Q: What does PBE+D3(BJ) give for SSb6Se2Te6 in Cm (remark: doubtful: the gap is so narrow that the bands may be inverted)?
A: The direction-averaged hole mass mh (harmonic mean) is 0.172 m0.

Q: What does r²SCAN give for a 2D form of MoReS8W2 (remark: doubtful: the cell and its end members may not have kept one structure)?
A: The ΔE_mix vs. isostructural 2D MoWS4 and 2D ReWS4 is 3.261 meV per atom.

Q: What does LDA give for the (001) surface plane of theta-aluminum(III) oxide (film 5.4 angstroms in thickness)?
A: The average nearest-neighbour interatomic distance is 1.739 Å, the slab thickness between the outermost nuclei is 4.248 Å and the shortest nearest-neighbor distance is 1.704 Å.

Q: What does r²SCAN give for Sb substituting for Ge in BeGeAs2 in R3m (1 in 7)?
A: The density of states N(E) averaged over approximately EF ± 0.4 eV is 0.109 states/eV per atom.

Q: What does SevenNet-l3i5 (machine-learned potential) give for Nd2CuO4 (neodymium copper oxide) in I4/mmm?
A: The enthalpy of formation is -2.58 eV atom⁻¹.

Task: estimate the GGA-PBE result for the (10-10) surface plane of CoAl (cobalt monoaluminide) in R-3m (film 4.6 angstroms in thickness).
Answer: magnetization M 0.41 μB per atom

Task: estimate the HSE06@PBE result for HfSSe in P-3m1.
Answer: calculated maximum bandgap in the neighbourhood of the Fermi energy 0.946 eV and calculated energy separation between the highest filled and lowest empty states 0.946 eV

Q: What does SevenNet-l3i5+D3(BJ) (machine-learned potential) give for BaPbSr2Hf4O12 in P4/mmm (remark: doubtful: the cell and its end members may not have kept one structure)?
A: The energy relative to the composition-weighted average of BaSrHf2O6 and PbSrHf2O6 in their P4/mmm forms is 2.343 meV per atom.